[PBE+D3(BJ)] Mo2S3Se [Cm], sheet, 4 layers: mean nearest-neighbour distance = 2.419 Å, thickness d from the bottommost to the topmost atom = 21.82 Å, avg. interlayer spacing = 6.176 Å
[PBE+D3(BJ)] AlAs (aluminum arsenide), neutral As vacancy defect (Vac_As), periodic cell with 32 atoms (remark: doubtful): M_tot per cell = 0.985 Bohr magnetons
[PET-OMat-S (machine-learned potential)] rhombohedral C5Si4Ti [R3m, no. 160], P atom occupying a Si lattice site (P_Si) (site 2 of 4), substituted fraction x = 1/16: ΔE_sub = 0.48 eV
[PBEsol+D3] rhombohedral Se2SnZn [R3m, no. 160] (remark: doubtful: the gap is so narrow that the bands may be inverted): harmonic mean of the directional hole effective masses = 0.172 m_0
[PET-OMAD-S (machine-learned potential)] beta-silicon nitride, (0001) face, 5.8 Å slab: surface energy = 2.75 J m⁻²; vs measured: Si3N4 (phase not stated): mean surface energy = 1.8 J/m² (clean powder)
[DFT (LDA)] trigonal BaO9Sr2Ti3 [P3m1, no. 156]: harmonic mean of the directional hole effective masses = 1.337 m_0
[DFT-PBEsol] CoNiSi4 [C2/m], (001) surface, 6.4 Å film: calculated E_gap = 0.00 eV
[DFT-PBEsol] AuIn4 [Ccce], (001) surface, 6.4 Å film: DOS near EF (about ±0.2 eV) = 0.540 states/eV per atom
[DFT-PBEsol] rhombohedral CN4Zr5 [R-3m, no. 166], neutral native C interstitial (C_i), periodic cell with 30 atoms: largest displacement magnitude among host-lattice atoms = 0.623 Å
[rVV10] monoclinic ordered Al0.5Ga0.5As [Cm, no. 8], (010) face, 17.9 Å slab (remark: doubtful: it includes the strain energy of another functional's geometry): surface energy = 0.74 J m⁻²
[PW91] rhombohedral ordered Ga0.5Al1.5O3 [R-3, no. 148], neutral Al vacancy defect (Vac_Al) (site 2 of 2), periodic cell with 40 atoms: M_tot per cell = 3 Bohr magnetons, maximum local spin moment = 0.305 Bohr magnetons
[DFT-PBE] tetragonal ZnCr2O4 (zinc chromite) [I41/amd, no. 141], neutral Zn vacancy defect (Vac_Zn), periodic cell with 28 atoms: average outward breathing displacement of the defect's nearest neighbours = 0.097 Å, largest displacement magnitude among host-lattice atoms = 0.098 Å